When the gas-phase ion-pair formation e⁻ + ZnEt(iBu) → ZnEt⁻ + iBu⁺ (rearranged) + e⁻ is calculated with B2GP-PLYP-D3(BJ)//ωB97X-D3(BJ) (remark: not checked against measurements), the thermochemical threshold at 0 K is 8.62 eV. When the gas-phase dissociative ionization e⁻ + SiMe3I → SiMe2I + CH3⁺ + 2 e⁻ is calculated with PBE0-D3(BJ)//ωB97X-D3(BJ) (remark: not checked against measurements), the thermochemical threshold at 0 K is 13.72 eV. When the gas-phase dissociative ionization e⁻ + AlMe2(OEt) → AlMe(OEt) + CH3⁺ + 2 e⁻ is calculated with CCSD(T)//ωB97X-D3(BJ) (remark: not checked against measurements), the thermochemical threshold at 0 K is 13.34 eV. We ran ωB97M-V//ωB97X-D3(BJ) on the gas-phase ion-pair formation e⁻ + Rh(CO)2(NO) → Rh(CO)2⁻ + NO⁺ + e⁻ (remark: not checked against measurements) and found that its thermochemical threshold at 0 K is 9.12 eV. We ran PBE0-D3(BJ)//ωB97X-D3(BJ) on the gas-phase dissociative ionization e⁻ + SiMe2F → SiMe2 + F⁺ + 2 e⁻ (remark: not checked against measurements) and found that its thermochemical threshold at 0 K is 22.97 eV. We ran PBE0-D3(BJ)//ωB97X-D3(BJ) on the gas-phase ion-pair formation e⁻ + MoCl3(NEt2) → MoCl2(NEt2)⁺ (rearranged) + Cl⁻ + e⁻ (remark: not checked against measurements) and found that its thermochemical threshold at 0 K is 7.39 eV. We ran r²SCAN-D4//ωB97X-D3(BJ) on the gas-phase dissociative ionization e⁻ + Ti(vinyl)Cl3 → Ti(vinyl)Cl2⁺ + Cl + 2 e⁻ (remark: not checked against measurements) and found that its thermochemical threshold at 0 K is 11.90 eV. We ran B2GP-PLYP-D3(BJ)//ωB97X-D3(BJ) on the gas-phase dissociative electron attachment e⁻ + MgH(OEt) → Mg(OEt)⁻ + H (remark: not checked against measurements) and found that its thermochemical threshold at 0 K is 1.74 eV. When the gas-phase ion-pair formation e⁻ + Sb(vinyl)Cl2 → SbCl2⁻ + C2H3⁺ + e⁻ is calculated with r²SCAN-D4//ωB97X-D3(BJ) (remark: not checked against measurements; a ground state's spin is unsure), the thermochemical threshold at 0 K is 9.62 eV. We ran ωB97M-V//ωB97X-D3(BJ) on the gas-phase dissociative electron attachment e⁻ + GaCl3(NMe3) → GaCl2(NMe3)⁻ + Cl (remark: not checked against measurements) and found that its thermochemical threshold at 0 K is 2.26 eV. We ran r²SCAN-D4//ωB97X-D3(BJ) on the gas-phase dissociative ionization e⁻ + SnMe2(SiH3) → SnMe(SiH3)⁺ (rearranged) + CH3 + 2 e⁻ (remark: not checked against measurements) and found that its thermochemical threshold at 0 K is 8.84 eV. We ran B2GP-PLYP-D3(BJ)//ωB97X-D3(BJ) on the gas-phase dissociative ionization e⁻ + Ni(CO)3(SMe2) → Ni(CO)2(SMe2) + CO⁺ + 2 e⁻ (remark: not checked against measurements) and found that its thermochemical threshold at 0 K is 15.59 eV. When electron-impact ion-pair formation of Ti⁺ and O⁻ from gas-phase TiO is calculated with r²SCAN-D4//ωB97X-D3(BJ) (remark: not checked against measurements), the thermochemical threshold at 0 K is 12.28 eV. When electron-attachment-induced dissociation of gaseous SnH2(py) into SnH(py) and a free H⁻ ion (py: pyridine) is calculated with B2GP-PLYP-D3(BJ)//ωB97X-D3(BJ) (remark: not checked against measurements), the thermochemical threshold at 0 K is 2.12 eV. We ran ωB97M-V//ωB97X-D3(BJ) on the gas-phase dissociative electron attachment e⁻ + FeF2(CO)3 → FeF(CO)3 + F⁻ (remark: not checked against measurements; far from the other functionals; a ground state's spin is unsure) and found that its thermochemical threshold at 0 K is 0.89 eV. We ran ωB97M-V//ωB97X-D3(BJ) on Sn(SH)2⁻ formation through loss of neutral SH in DEA to gaseous Sn(SH)3 (remark: not checked against measurements) and found that its thermochemical threshold at 0 K is 0.09 eV. When the gas-phase dissociative electron attachment e⁻ + Mo(NtBu)Cl2 → Mo(NtBu)Cl + Cl⁻ is calculated with PBE0-D3(BJ)//ωB97X-D3(BJ) (remark: not checked against measurements), the thermochemical threshold at 0 K is 0.67 eV. We ran PBE0-D3(BJ)//ωB97X-D3(BJ) on dissociative electron attachment to gas-phase SeO yielding O⁻ and Se (remark: not checked against measurements) and found that its thermochemical threshold at 0 K is 3.02 eV. We ran r²SCAN-D4//ωB97X-D3(BJ) on the gas-phase dissociative electron attachment e⁻ + SnEtCl2 → SnEtCl + Cl⁻ (remark: not checked against measurements) and found that its thermochemical threshold at 0 K is -0.73 eV. We ran B2GP-PLYP-D3(BJ)//ωB97X-D3(BJ) on gas-phase negative ion formation via e⁻ + NiOF → NiO⁻ + F (remark: not checked against measurements; a ground state's spin is unsure) and found that its thermochemical threshold at 0 K is 3.62 eV. When the gas-phase dissociative electron attachment e⁻ + SiOI → SiO⁻ + I is calculated with PBE0-D3(BJ)//ωB97X-D3(BJ) (remark: not checked against measurements), the thermochemical threshold at 0 K is 0.57 eV. We ran ωB97M-V//ωB97X-D3(BJ) on the gas-phase dissociative electron attachment e⁻ + Nb(NtBu)H3 → Nb(NtBu)H2⁻ + H (remark: not checked against measurements) and found that its thermochemical threshold at 0 K is 1.88 eV. When the gas-phase dissociative electron attachment e⁻ + TiCpF → TiCp⁻ + F is calculated with PBE0-D3(BJ)//ωB97X-D3(BJ) (remark: not checked against measurements; a ground state's spin is unsure), the thermochemical threshold at 0 K is 6.27 eV. We ran B2GP-PLYP-D3(BJ)//ωB97X-D3(BJ) on gas-phase negative ion formation via e⁻ + IrOCl3 → IrOCl2⁻ + Cl (remark: not checked against measurements) and found that its thermochemical threshold at 0 K is -0.56 eV.